First-principles data

Compound, Symmetry, System, Theory, Remark, Result
"elimination of one N(CH3)2 ligand from surface-bound Al(N(CH3)2)2(ethylcyclopentadienyl), leaving Al(N(CH3)2)(ethylcyclopentadienyl)* and N(CH3)2* on the Al-terminated (100) face of NiAl", -, -, r2SCAN+rVV10//rev-vdW-DF2, "this method puts whole depositions too far uphill; an adsorbate's ring lies on the surface, and has nearly left its metal", reaction energy with each species adsorbed separately -0.19 eV
cubic platinum dialuminide, Fm-3m, V_Al–S complex, PBEsol on rescaled r2SCAN geometries, "not checked against measurements; the lowest interstitial has a host atom off its site, which may take a high barrier to reach; in the undisturbed crystal it would dissolve less, bind to vacancies much more strongly and perhaps move faster", log₁₀ cv for 50% S trapping at 100 °C (cv in vacancies per host atom) -10.6; log₁₀ cv for 50% S trapping at 400 °C (cv in vacancies per host atom) -5.7; log₁₀ cv for 50% S trapping at 800 °C (cv in vacancies per host atom) -3.5
RuCp2 adsorbate on the bare Ni(111) surface, -, molecularly adsorbed at 1.20 per nm², r2SCAN+rVV10, "partly dissociated, with a bond stretched by over 18%; at best metastable, as a reacted form is lower in r2SCAN+rVV10", "d_min(Ru_ads-Ni_surf) 2.44 Å; d_min(C_ads-Ni_surf) 1.97 Å; largest change in Ru-C bond length on adsorption 2.543 Å; largest change in C-H bond length on adsorption 0.085 Å; largest C-C bond length change, adsorbed minus free molecule 0.047 Å"
amorphous In-Ga-Zn oxide (In:Ga:Zn = 3:1:2), -, nearest metal to an H on metal at an O vacancy holding one H (charge +1), r2SCAN, such values missed their lab check; a learned potential made the glass; some sites include a lasting rearrangement of the glass, "⁶⁷Zn QCC magnitude (C_Q), avg. of 9 sites where the metal is Zn 18.5 MHz; lowest absolute value of C_Q(⁶⁷Zn) across 9 Zn-occupied sites 7.1 MHz; maximum magnitude of the ⁶⁷Zn quadrupolar coupling constant C_Q over 9 sites where that atom is Zn 34.3 MHz; site-to-site variation in the absolute ⁶⁷Zn quadrupole coupling constant C_Q (1σ, 9 zinc sites) 7.9 MHz"
hexagonal hafnium, P6_3/mmc, "Ge diffusion via vacancies, substitutional on the Hf site, paired with V_Hf", r2SCAN, -, magnetic moment of Ge in the lowest-energy state 0 μB; ground-state relaxation volume -17.8 Å3; nearest germanium-hafnium separation in the lowest-energy state 3.01 Å
hydroxylated monoclinic ZrO2(001) surface (7.5 bridging OH/nm²), -, "Hf atom (in C7H12HfNO; bonded to O, N and 5 C, and to 3 O of the surface) of the adsorbed product of the step O-Hf(C5H5)(NMe2)2* + H2O → O-Hf(C5H5)(NMe2)(OH)* + HNMe2 (earlier: HfCp(NMe2)3 binds at O-H and loses NMe2 as HNMe2), surface coverage 0.93 nm⁻²", r2SCAN on r2SCAN+rVV10 geometries, the product may have lower forms, Bader atomic charge q(Hf) in the electronic ground state 2.51 e; Bader charge of Hf with the core hole (hole charge included) 2.53 e; increase in the adsorbate's Bader electron population with the core hole (an overestimate of the charge transfer) 0.34
C14 Os2Y, -, "(11-20)-oriented single crystal, current in the (11-20) plane at 90° to [0001], completely diffuse boundary scattering at the surfaces", PBEsol + a Boltzmann size-effect model, not checked against measurements; its bulk resistivity comes from a calculation that missed its lab check; the phonons aren't converged; the lattice has imaginary phonons at 295 K in one or more functionals; the mean free path is too short for Boltzmann transport to be reliable, "ρ(295 K) of a square wire, w = h = 5 nm 110 μΩ-cm; ρ(295 K) of a square wire, w = h = 10 nm 97.5 μΩ-cm; ρ(295 K) of a square wire, w = h = 20 nm 91.8 μΩ-cm"
C_O-H complex near the a-HfO2/a-InGaZnO4 interface, -, distance from interface 2 into the amorphous InGaZnO4: 1.0 Å, HISS, one site in one model; not checked against measurements, "E_bind of H (isolated-atom reference, positive = stable against loss of the atom), same charge 0 with and without the atom 2.54 eV; E_bind of H (isolated-atom reference, positive = stable against loss of the atom), same charge -1 with and without the atom 3.77 eV"
α-cristobalite SiO2(101) with 4.9 single silanols per nm², -, "band of the antisymmetric N-H stretch of NH2 bonded to N and Ru (one mode per cell) at the reacting site after the step O-Ru(EtCp)* + N2H4 → O-Ru(NHNH2)* + EtCpH (earlier: Ru(EtCp)(dmpd) binds at O-H and loses dmpd as Hdmpd; dmpd = 2,4-dimethylpentadienyl), 1.6 nm² cell", rev-vdW-DF2, the product may have lower forms, average length of the bonds undergoing the stretching vibration 1.027 Å
a-InGaO (In:Ga = 2:1), -, "O atom (bonded to 4 In; 3.26 Å from the defect) at interstitial H (charge -1; as H on metal; nearest metals In at 1.7 Å, Ga at 2.6 Å, In at 2.8 Å, In at 3.0 Å and In at 3.4 Å)", HSE06 on r2SCAN geometries, such values missed their lab check; a learned potential made the glass; usually not the lowest form at this charge; includes a lasting rearrangement of the glass, ¹⁷O C_Q 4.06 MHz
6-atom Zn cluster on the bare TaC(100) surface, -, not reacted with the substrate, r2SCAN+rVV10, "this method missed its lab check; a larger cell may hold a lower, longer shape", relative energy of the upright or heaped isomer with respect to the flat-lying isomer 0.22 eV
decomposition of Rh(CH2CHCH2)(CO)2* to Rh(CH2CHCH2)(CO)* + CO* on CH3CH(CH2)CH3-covered Al/Rh-terminated RhAl(110) at 2.0 CH3CH(CH2)CH3/nm², -, in-plane cell area 1.01 nm², rev-vdW-DF2, "this method missed its lab check on clean surfaces' barriers; the layer rearranges into a higher form than its reference, and a lower one may exist", "activation energy (Ea) relative to the adsorbed reactant state 0.32 eV; transition-state energy relative to the gas-phase reactant -2.75 eV; change in apparent activation energy relative to the clean surface, both measured from the gas phase -0.08 eV"
"substrate-free HfO2 film 6 cation layers thick, cut parallel to the (001) plane of the monoclinic P21/c crystal", -, "2×1 cell, bare, doped with 1 N for O and 1 F for O per 53 Å² cell, dopants in the outermost cation layer", r2SCAN on r2SCAN+rVV10 geometries, the same calculation in r2SCAN+rVV10 missed its lab check, energy of segregation from the center of the slab (negative if exothermic) -0.898 eV per N
a-Si:H with 10 at.% H (H12Si108 model), -, "reaction Si-Si + CH3OH → Si-OCH3 + H-Si of one molecule with one Si-Si bond, average of 3 typical bonds", PBE0-D3(BJ) on r2SCAN+rVV10 geometries, the same calculation in r2SCAN+rVV10 missed its lab check on reaction energies; a learned potential made the glass; some cells of the glass have a lower form; many such bonds gave no path; at some sites the attacked bond doesn't fully break; at some sites the search may have missed a lower form, reaction energy relative to the gas-phase molecule and the pristine glass (negative = exothermic) 1.43 eV
wurtzite gallium nitride, P6_3mc, "(Zn_Ga + Fe_Ga) complex, charge 0, spin 2, about C1 symmetry, nucleus: Ga with 4 N at 1.94 to 1.97 Å, 3.21 Å from the atom with the most spin", HSE06, the isotropic part lacks core polarization, A_iso(⁶⁹Ga) 13.2 MHz; axial hyperfine coupling constant b of ⁶⁹Ga (with A∥ = a + 2b) 1.34 MHz
HfZrO4, Pc, "W on Hf's site next to a vacancy of Hf, polar orthorhombic phase, Hf and Zr in alternate (001) planes, charge -1, spin 1/2, about C1 symmetry, nucleus: W with 7 O at 1.74 to 2.30 Å, part of the defect, 3.67 Å from the atom with the most spin", DD-PBE0 on HSE06 geometries, transition-metal guests' couplings missed their lab check; this charge is never the stable one; the isotropic part lacks core polarization, anisotropic ¹⁸³W hyperfine coupling constant b (A∥ = a + 2b) -0.05 MHz
β-Si3N4(0001) slab with 6.0 NH2 and 6.0 NH surface sites per nm², -, "reaction N-H* + PO(OMe)3 → N-PO(OMe)2* + MeOH (first ligand exchange), in-plane supercell area of 1.50 nm²", transition-state theory on rev-vdW-DF2//r2SCAN+rVV10, r2SCAN+rVV10 missed its lab check on barriers, base-10 logarithm of the forward reaction rate constant (s⁻¹) from the adsorbed complex at 100 °C -7.8; base-10 logarithm of the forward reaction rate constant (s⁻¹) from the adsorbed complex at 200 °C -3.6; base-10 logarithm of the forward reaction rate constant (s⁻¹) from the adsorbed complex at 300 °C -0.9; base-10 logarithm of the forward reaction rate constant (s⁻¹) from the adsorbed complex at 400 °C 1.0
product complex of the gas-phase protolysis Rh(C2H4)2Cp + CH3SH → Rh(C2H4)2(CH3S) + CpH, -, singlet spin state, ωB97X-D3(BJ), -, Rh–C distance (bond broken in the reaction) 2.12 Å; Rh–C Mayer BO (bond cleaved in the reaction) 2.38; H–S distance (bond broken in the reaction) 2.62 Å; H–S Mayer BO (bond cleaved in the reaction) 0.00; Rh–S separation for the bond created by the reaction 2.43 Å; Mayer bond order of the new Rh–S bond made by the reaction 0.85
polar Pca2_1 HfO2(001) slab between the (110) faces of two molybdenum electrodes shorted together, -, "8 cation planes thick, bcc Mo strained to fit the film, abrupt single-domain model, polarization counted from cubic fluorite, with 1/2 N added for each outermost cation at its top interface, polarized toward the top interface, at the interface that the polarization points away from", r2SCAN+rVV10, not checked against measurements, surface density of contacts between the film's O and the electrode's Mo 19.1 per nm²; shortest O(film)–Mo(electrode) distance 2.07 Å; average length of interfacial contacts between O atoms of the film and Mo atoms of the electrode 2.19 Å; surface density of contacts between the film's Hf and the electrode's Mo 28.0 per nm²; shortest Hf(film)–Mo(electrode) distance 2.93 Å; average length of interfacial contacts between Hf atoms of the film and Mo atoms of the electrode 3.42 Å
reaction Ir(C2H4)2(acac)* → Ir(C2H4)(acac)* + C2H4* on Ir(211) precovered with 7.7 NH per nm², -, "1.82 nm² cell, acac: acetylacetonate", rev-vdW-DF2, "this method missed its lab check on clean surfaces' barriers; the barrier may be far too high, as the path may not begin at the reactant's lowest pose", activation energy (Ea) relative to the adsorbed reactant state 0.70 eV
"Al/Mo co-substituted Pca2₁ Hf0.5Zr0.5O2 (Al on 12.5% of cation sites, Mo on 6.25% of cation sites)", -, "zero pressure, one Hf13Zr13Al4Mo2O64 SQS", LDA, not checked against measurements, orientationally averaged ε∞ 5.43
germanium dangling bond back-bonded to three germanium atoms near the interface of GeO2 with Ge(001), -, "1.5 Å into the Ge from interface 2, total charge 0, reaction: Ge-H + H2O → Ge-OH + H2", r2SCAN, one path at one site in one model; the products have a lower arrangement; not checked against measurements, reverse reaction barrier 1.51 eV; ΔE = E_final − E_initial 0.35 eV
"In2O3(111) (bixbyite, hydroxylated, bridging OH: 3.4 nm⁻²)", -, "surface In atom (bonded to 5 O, and to N of the adsorbate; 1.5 Å below the adsorbate-free surface's top heavy atom) beside the adsorbed product of the step O-H* + Ta(NMe2)5 → O-Ta(NMe2)4* + HNMe2, surface coverage 0.56 nm⁻²", PBEsol ΔSCF on r2SCAN+rVV10 geometries, "its lab check passed, but had no case like this; the product may have lower forms", In 3d5/2 chemical shift referenced to the substrate's own In 3d5/2 line 0.08 eV
amorphous In-Ga-Zn-O (In:Ga:Zn = 3:2:1), -, "O atom (bonded to 2 In, 1 Ga and 1 Zn; 2.84 Å from the defect) at an O vacancy (charge 0; the missing O was bonded to 1 In, 1 Ga and 1 Zn; nearest metals In at 1.8 Å, Ga at 2.5 Å, Zn at 2.6 Å, Zn at 2.7 Å and In at 3.3 Å)", r2SCAN, not checked against measurements; a learned potential made the glass; it may ionize in a larger cell; with the core hole its sign may differ, "initial-state contribution to the O 1s binding energy shift from the average over O atoms in the defect-free film 0.34 eV; ΔEB(O 1s, initial state) with respect to the same site in the defect-free cell 0.22 eV"